Computed values

According to SOGGA, Ag3Cd (space group Pm-3m, no. 221) has a density of states within about 0.2 eV of the Fermi level of 0.263 states/eV per atom and a mean Fermi velocity of 12.79 10⁵ m/s. According to WC, Y2FeAu (space group P4/mmm) (+1.5% biaxial strain in the (001) plane) has a density of states within about 0.2 eV of the Fermi level of 1.108 states/eV per atom, a mean Fermi velocity of 3.186 10⁵ m/s, a spin polarisation near the Fermi level of -40.62 %, a largest spin moment on one atom of 1.743 μB, an orbital moment of the most magnetic element of 0.077 μB and a mean in-plane stress, positive in tension of 1.516 GPa. According to DFT (r2SCAN), rutile VO2 (space group P42/mnm) (-0.75% uniaxial strain along [110]) has a density of states within about 0.2 eV of the Fermi level of 0.457 states/eV per atom, a spin polarisation near the Fermi level of 100 %, a largest spin moment on one atom of 0.964 μB, an energy relative to the unstrained cell of 0.820 meV/atom and a uniaxial stress, positive in tension of -3.680 GPa. At the DFT-PBEsol level, γ-TiCu (space group P4/nmm) (+0.75% shear strain between [110] and [001]) shows a density of states within about 0.2 eV of the Fermi level of 0.603 states/eV per atom, a mean Fermi velocity of 3.895 10⁵ m/s, an energy relative to the unstrained cell of 0.235 meV/atom and a shear stress of 0.725 GPa. According to hybrid DFT (HSE06), Cd4Cu2La3 (space group C2/m, no. 12) (constrained to the La3Cu2Zn4 lattice) has a density of states within about 0.2 eV of the Fermi level of 0.669 states/eV per atom. According to hybrid DFT (HSE06), AuMgP (space group P63/mmc, no. 194) (at 8 GPa) has a density of states within about 0.2 eV of the Fermi level of 0.061 states/eV per atom. At the DFT (LDA) level, Sn4CuNi2 (space group R-3m, no. 166) shows a density of states within about 0.2 eV of the Fermi level of 0.369 states/eV per atom. At the DFT-PBEsol level, VMo3WC5 (space group Amm2, no. 38) (uniaxially strained by +1% along [001]) shows a density of states within about 0.2 eV of the Fermi level of 0.383 states/eV per atom, an energy relative to the unstrained cell of 1.309 meV/atom and a uniaxial stress, positive in tension of 5.045 GPa. According to hybrid DFT (HSE06), Pt4MgCa2Ge3 (space group P-4m2, no. 115) (biaxial ε_∥ = -3%, (110) plane) has a density of states within about 0.2 eV of the Fermi level of 0.348 states/eV per atom. According to MVS, CuCo7N2 (space group P4/mmm, no. 123) has a density of states within about 0.2 eV of the Fermi level of 0.716 states/eV per atom, a spin polarisation near the Fermi level of -80.12 % and a largest spin moment on one atom of 2.092 μB. According to HSE12s, Al4In2CdLa (space group P4/mmm, no. 123) has a density of states within about 0.2 eV of the Fermi level of 0.315 states/eV per atom. At the DFT (LDA) level, A15 Ti3Sb (biaxial ε_∥ = -1.6%, (001) plane) shows a density of states within about 0.2 eV of the Fermi level of 1.711 states/eV per atom. At the DFT-PBEsol level, Ir3Si2 (space group P-3m1, no. 164) (biaxial ε_∥ = -1%, (0001) plane) shows a density of states within about 0.2 eV of the Fermi level of 0.203 states/eV per atom, an energy relative to the unstrained cell of 3.231 meV/atom and a mean in-plane stress, positive in tension of -3.579 GPa. According to DFT-PBEsol, AgZrLaN (space group Cmcm, no. 63) has a density of states within about 0.2 eV of the Fermi level of 0.647 states/eV per atom. According to r2SCAN-L, CdCu4Sc (space group F-43m, no. 216) has a density of states within about 0.2 eV of the Fermi level of 0.496 states/eV per atom. At the MS2 level, Pt2MnTi (space group P4/mmm, no. 123) (remark: doubtful) shows a density of states within about 0.2 eV of the Fermi level of 0.623 states/eV per atom, a mean Fermi velocity of 3.609 10⁵ m/s, a spin polarisation near the Fermi level of -71.33 % and a largest spin moment on one atom of 3.217 μB. At the DFT (LDA) level, rock-salt YSe (space group Fm-3m) (at 4.5 GPa) shows a density of states within about 0.2 eV of the Fermi level of 0.486 states/eV per atom and a mean Fermi velocity of 8.569 10⁵ m/s. According to HSE06+D3(BJ), TiHf2Te6 (space group C2/m, no. 12) (+2% biaxial (100) strain at constant perpendicular cell length) has a density of states within about 0.2 eV of the Fermi level of 0.115 states/eV per atom. At the DFT (r2SCAN) level, Pd2Ge (space group I4/mmm, no. 139) shows a density of states within about 0.2 eV of the Fermi level of 0.311 states/eV per atom, a mean Fermi velocity of 8.914 10⁵ m/s, a shear modulus (Hill average) of 36.09 GPa, a Young's modulus (Hill average) of 100.4 GPa, an energy relative to the P-62m structure of 77.49 meV/atom and a Poisson's ratio (Hill average) of 0.391. According to DFT (LDA), PdLaAs (space group P-6m2, no. 187) has a density of states within about 0.2 eV of the Fermi level of 0.304 states/eV per atom and a mean Fermi velocity of 3.550 10⁵ m/s. At the hybrid DFT (HSE06) level, Ni2PtCo5 (space group I4/mmm, no. 139) (remark: doubtful: the run may have ended in a false, metastable or unconverged electronic or spin state) shows a density of states within about 0.2 eV of the Fermi level of 0.458 states/eV per atom, a spin polarisation near the Fermi level of -52.42 % and a largest spin moment on one atom of 2.245 μB. At the DFT-PBEsol level, Pd4Ag (space group R-3m) (-2% uniaxial strain along [11-20]) (remark: doubtful: the average over energy may be far from the value at the Fermi level itself, and can even change the other way) shows a density of states within about 0.2 eV of the Fermi level of 1.569 states/eV per atom. At the DFT-PBEsol level, Ti4InPbN2 (space group P-6m2) (-3.6% biaxial strain in the (0001) plane, other dimensions held) shows a density of states within about 0.2 eV of the Fermi level of 0.603 states/eV per atom, an energy relative to the unstrained cell of 36.54 meV/atom and a mean in-plane stress, positive in tension of -11.21 GPa. According to DFT-PBEsol, Bi3Ga4N (space group Pm-3m, no. 221) has a density of states within about 0.2 eV of the Fermi level of 0.594 states/eV per atom, a shear modulus (Hill average) of 17.20 GPa, a Young's modulus (Hill average) of 47.11 GPa, an elastic constant C11 of 133.4 GPa, an elastic constant C12 of 23.70 GPa and an elastic constant C44 of 5.77 GPa.